wurtzite ZnO containing 25 at.% beryllium relative to total cations, (0001) film at 0% biaxial strain, one quasi-random Zn36Be12O48 cell, single domain; r2SCAN+rVV10; clamped-ion piezoelectric constant e33: -0.65 C/m²; internal-strain part of the piezoelectric constant e33: 1.77 C/m²; clamped-ion elastic constant C33: 351 GPa